The etch reaction AlF3(s) + 2 H(Me2amd)(g) → AlF(Me2amd)2(g) + 2 HF(g) (Me2amd = N,N'-dimethylacetamidinate) of bulk AlF3 (R-3c) was studied in rev-vdW-DF2//r²SCAN+rVV10 (remark: only r2SCAN+rVV10 has a lab check's verdict), where its overall ΔE per removed atom equals 3.08 eV.

Within DD-PBE0 on HSE06 geometries, the complex formed by an Al dopant on a Si site and O at an interstitial site in β-silicon nitride (charge +1, spin 1, about C1 symmetry, nucleus: Si with 4 N at 1.71 to 1.77 Å, 1.77 Å from the atom with the most spin) (remark: the isotropic part lacks core polarization) is found to have a ²⁹Si a_iso of 11.5 MHz and an axial component b of the ²⁹Si hyperfine tensor (A∥ = a + 2b) of -0.04 MHz.

Within HSE06 on r²SCAN geometries, an In atom (bonded to 5 O; 3.38 Å from the defect) at interstitial H (charge -1; as a hydroxyl; nearest metals In at 2.4 Å, In at 2.6 Å, Zn at 2.6 Å, In at 2.6 Å and In at 3.3 Å) in amorphous indium gallium zinc oxide with an atomic ratio of In:Ga:Zn = 2:1:1 (remark: such values missed their lab check, which had only other elements; a learned potential made the glass; it may ionize in a larger cell; metals trap two of the electrons, and in HSE06 such forms are almost never as stable as charge +1) is found to have a nuclear quadrupole interaction constant C_Q(¹¹⁵In) of 207 MHz.

Within ωB97X-D3(BJ), gaseous NHtBu (name: tert-butylaminyl radical) is found to have a r(C–H) of 1.102 Å, a C-C bond length (min.) of 1.532 Å, a bond length r_max(C–C) of 1.540 Å, a r(C–N) of 1.456 Å and a r(N–H) of 1.028 Å.

Within ωB97M-V//ωB97X-D3(BJ), the gas-phase dissociation TeH(NMe2)⁺ → Te(NMe2)⁺ + H (remark: not checked against measurements; spin-contaminated) is found to have a dissociation energy (T = 0 K) of 2.50 eV.

RhCl₃ + SiCl₃ → RhCl₂ + SiCl₄ (abstraction, gas phase) was studied in ωB97X-D3(BJ), where its net atomic charge of Rh in the first product by Hirshfeld partitioning equals 0.49 e, its d(Si–Cl) of the new bond in the second product equals 2.02 Å, its BO_Mayer(Si–Cl) of the new bond in product 2 equals 1.25 and its Hirshfeld charge of the silicon atom in the second product equals 0.34 e.

Within ωB97M-V//ωB97X-D3(BJ), the gas-phase dissociative electron attachment e⁻ + ScCl3(NCMe) → ScCl3⁻ + MeCN (NCMe: acetonitrile) (remark: not checked against measurements) is found to have a thermodynamic threshold energy at 0 K of -0.55 eV.

Within r²SCAN on HSE06 geometries, Tc on Si's site in α-quartz SiO2 (P3221) (charge +2, spin 1/2, about C2 symmetry, nucleus: Tc with 4 O at 1.74 to 1.75 Å, part of the defect and with the most spin) is found to have a Voronoi spin population of the atom of 0.652 electrons.